compound  system  method  remark  initial-state O 1s binding energy relative to the average for oxygen in the defect-free film [eV]  O 1s BE shift (initial state only, same atom, defective minus pristine) [eV]
amorphous InGaZnO4 of low density (4.75 g/cm³)  O atom (bonded to 3 In; 2.94 Å from the defect) at an O vacancy holding two H (charge 0; as two H on metals; the missing O was bonded to 2 In, 1 Ga and 1 Zn; nearest metals In at 2.0 Å, Ga at 2.3 Å, In at 2.5 Å, Zn at 2.5 Å and Zn at 3.4 Å)  DFT-r2SCAN  not checked against measurements; a learned potential made the glass; with the core hole its sign may differ  -0.56  0.00